Simulation summary

formula	space group	system	method	remark	result
AgAl	R-3m, rhombohedral	CuPt-type input structure	r2SCAN meta-GGA	-	volume per atom 16 A^3/atom
Cu2InAlO4	C2/m, monoclinic	biaxial ε_∥ = -1%, (001) plane	r2SCAN meta-GGA	-	E_strained − E_unstrained 2.295 meV per atom; mean in-plane stress σ_∥ (positive = tensile) -3.130 GPa
GaBNSb	P-6m2	on the lattice of AlBNSb	vdW-DF-cx	without LO-TO splitting	top zone-centre optical mode 912 cm-1
CuInW2O8	P2, monoclinic	-	r2SCAN meta-GGA	-	electron effective mass 2.01 m0